First-principles data

Q: What does DFT-PBEsol give for the metal-to-metal interface of bcc W(110) with an interfacial F dose of 3.5 × 10¹⁴ at/cm² (listed in order from bottom to top, close-packed rows aligned in plane) (remark: the same calculation in r2SCAN missed its lab check; an idealized interface; the parted faces rebuild)?
A: The lowest work of separation over all cuts is 4.80 J/m².

Q: What does r2SCAN on HSE06 geometries give for a vacancy of O next to a vacancy of O in hexagonal La2O3 (space group P-3m1) (charge -3, spin 3/2, on the O site with 4 La at a mean 2.39 Å and the O site with 4 La at a mean 2.39 Å, about C2h symmetry, nucleus: O with 4 La at 2.33 to 2.44 Å, 4.6 Å from the atom with the most spin, mean of 4 alike) (remark: the ground state is unsure; in a test radical the isotropic part was over 25% off the all-electron value)?
A: The isotropic ¹⁷O HFCC is -0.72 MHz and the ¹⁷O dipolar hyperfine coupling T (A∥ = a_iso + 2T) is -0.70 MHz.

Task: estimate the r2SCAN+rVV10 result for the reaction Si-H* + butanal → Si-(butanal·H)* on Si(100)-(2×1), with one H on each dimer atom (1.18 nm² cell) (remark: not checked against measurements).
Answer: ΔE_rxn (separated reactants → adsorbed products) -1.85 eV

Q: What does CCSD(T)//ωB97X-D3(BJ) give for the reaction TaO2I(g) → TaOI(g) + O(g) (remark: not checked against measurements; a ground state's spin is unsure)?
A: The dissociation energy at 0 K is 7.08 eV.

Q: What does r2SCAN+rVV10//rev-vdW-DF2 give for the reaction 2 Zn(C2H5)2(g) + MoO2F2(g) → Mo(s) + 2 Zn(C2H5)F(g) + C2H4(g) + 2 CO(g) + 3 H2(g) (remark: this method missed its lab check, putting depositions too far uphill)?
A: The electronic energy change of the reaction, ΔE is 4.75 eV, the Gibbs free energy of reaction at 200 °C and 1 bar partial pressure of each gas is 0.90 eV, the Gibbs free energy of reaction at 300 °C and 1 bar partial pressure of each gas is 0.25 eV and the Gibbs free energy of reaction at 400 °C and 1 bar partial pressure of each gas is -0.41 eV.

Task: estimate the r2SCAN-D4//ωB97X-D3(BJ) result for the gas-phase dissociative electron attachment e⁻ + InH2(NMe2) → InH2⁻ + NMe2 (remark: not checked against measurements).
Answer: thermochemical threshold Eth(0 K) 1.16 eV

Task: estimate the PBEsol ΔSCF on r2SCAN+rVV10 geometries result for a surface Ru atom (bonded to 9 Ru, and to Cl of the adsorbate; 1.2 Å below the adsorbate-free surface's top heavy atom; one of 2 alike) beside reacted PCl3 (split into ClP (on O and Ru) and 2 × Cl (on Ru)) on Ru(0001), with a quarter layer of O in hcp hollows (2×2) (coverage 0.99 per nm²) (remark: its lab check passed, but had no case like this; other products may be lower).
Answer: Ru 3d5/2 BE (vs. EF, one-point calibration to experiment) 279.60 eV and ΔEB(Ru 3d5/2) relative to the substrate line -0.39 eV

Q: What does DFT-HSE06 give for LiSr2Ge3 (space group Fmmm) (structure optimized with r2SCAN, axes chosen so that c > b > a)?
A: The Sharvin conductance per unit area through the (001) plane is 0.0729 ×10¹⁵ S/m², the Sharvin conductance per unit area through the (100) plane is 0.110 ×10¹⁵ S/m², the Sharvin conductance per unit area through the (010) plane is 0.0559 ×10¹⁵ S/m², the Sharvin conductance per unit area through the (110) plane is 0.0876 ×10¹⁵ S/m², the Sharvin conductance per unit area through the (101) plane is 0.101 ×10¹⁵ S/m² and the Sharvin conductance per unit area through the (011) plane is 0.0688 ×10¹⁵ S/m².

Task: estimate the rev-vdW-DF2 result for the band of the antisymmetric deformation of CH3 bonded to N (4 modes per cell) at the reacting site after the step Ge-H* + SiMe3(NMe2) → Ge-NMe2* + SiHMe3 on Ge(100)-(2×1), with one H on each dimer atom (1.3 nm² cell) (remark: not checked against measurements; the product may have lower forms).
Answer: IIR per cell (E ⊥ surface) 4.7 km/mol

Task: estimate the r2SCAN+rVV10 result for polar orthorhombic (Pca21) ZrO2 with Ge on 3.12% of the cation sites and uncompensated vacancies on 1.56% of the O sites (stress-free, one quasi-random Zr31GeO63 cell, single domain, axis 1 the long one and 3 along the polarization as counted from fluorite) (remark: not checked against measurements).
Answer: elastic constant C44 84 GPa, elastic constant C55 82 GPa and elastic constant C66 114 GPa

Q: What does scalar-relativistic MP2 give for an isolated pair of neutral F and Cu atoms (lowest electronic state found, classical scattering by the repulsive part of the potential, by centre-of-mass energy) (remark: not checked against measurements)?
A: The cross section for momentum transfer at an energy of 100 eV is 2.31 Å², the cross section for momentum transfer at an energy of 300 eV is 1.33 Å², the cross section for momentum transfer at an energy of 1000 eV is 0.645 Å² and the cross section for momentum transfer at an energy of 3000 eV is 0.298 Å².

Task: estimate the r2SCAN ΔSCF on HSE06 geometries result for an N atom (bonded to 3 Si at 1.70 to 1.73 Å; 6.1 Å from the defect's centre; 1.9 Å into the amorphous Si4O5N2 from the interface) at a Si vacancy (charge -1; spin moment 1 μB; 1.8 Å into the Si from the interface) in a stack of Si4O5N2-covered Si(001) (remark: atoms' shifts narrowly missed their lab check; one small model of the interface; the mean of any spin-split line).
Answer: N 1s BE shift (reference: mean peak position inside the amorphous Si4O5N2, defect absent) -0.99 eV

Task: estimate the r2SCAN with HSE06 band edges result for the cobalt interstitial in alpha-gallia (space group R-3c) (μi = μi(pure element) for every species) (remark: a lower state may be missing; an unsure finite-size correction; not checked against measurements).
Answer: formation energy with the Fermi level at midgap 0.81 eV and stable charge state q at midgap EF 3 e

Task: estimate the RPBE ΔSCF on r2SCAN+rVV10 geometries result for a surface Ti atom (bonded to 5 N, and to N of the adsorbate; 0.2 Å above the adsorbate-free surface's top heavy atom) beside the adsorbed product of the step SiMe3(NMe2) → SiMe3* + NMe2* on pristine TiN (100) facet (coverage = 0.86/nm2) (remark: its lab check passed, but had no case like this; its calibration, in a metal, may not carry over; the product may have lower forms).
Answer: Ti 2p3/2 BE (vs. EF, one-point calibration to experiment) 455.14 eV

Task: estimate the DFT-r2SCAN result for an In atom (neighbours O at 2.10, 2.12, 2.14, 2.20, 2.23 and 2.27 Å; nearest metal In at 3.07 Å; 4.95 Å from the defect) at an O vacancy (charge +1; the missing O was bonded to 1 Ga and 3 Zn; nearest metals Ga at 1.6 Å, Zn at 2.0 Å, Zn at 2.1 Å, Zn at 2.3 Å and Zn at 3.3 Å) in amorphous indium gallium zinc oxide with an atomic ratio of In:Ga:Zn = 1:1:2 (remark: a learned potential made the glass; this form is never the stable one in HSE06).
Answer: s-orbital spin population in the atom's PAW sphere 0.002 electrons, p-orbital spin population in the atom's PAW sphere 0.001 electrons and d-orbital spin population in the atom's PAW sphere 0.001 electrons

Q: What does PBEsol + dilute-defect thermodynamics give for the yttrium vacancy in Al2Y (space group Fd-3m) (remark: not checked against measurements)?
A: The effective E_f of the defect in stoichiometric material at low T is 1.90 eV.